First-principles data

With r2SCAN meta-GGA, we obtain for SmPt2Si2 in P4/nmm a shear modulus of 51 GPa and a Young's modulus of 138 GPa.
With r2SCAN meta-GGA, we obtain for ScPt2Si in Cmcm a shear modulus of 78 GPa and a Young's modulus of 206 GPa.